First-principles data

LAK on r2SCAN geometries predicts that an In atom (neighbours O at 2.06, 2.10, 2.18, 2.21 and 2.24 Å; nearest metal Ga at 3.13 Å; 5.1 Å from the defect) at an O vacancy holding two H (charge +1; as one H on metal and a hydroxyl; the missing O was bonded to 1 In and 2 Ga; nearest metals Ga at 2.0 Å, Ga at 2.2 Å, In at 2.3 Å, Zn at 2.9 Å and Zn at 3.0 Å) in a-InGaZnO4 (remark: a learned potential made the glass; it may ionize in a larger cell; this form is never the stable one in HSE06) has a local s spin magnetization inside the PAW sphere of 0.009 electrons, a p spin population ρp inside the atom's PAW sphere of 0.003 electrons and a d component of the site-projected spin magnetisation (PAW sphere) of 0.000 electrons.